Calculated properties

With binary-encounter-Bethe (BEB) theory on G0W0 levels//ωB97X-D3(BJ), we obtain for gaseous InHEt2 (name: diethylhydridoindium) (remark: this method missed its lab check) a peak total electron-impact ionisation cross-section of 17.6 Å².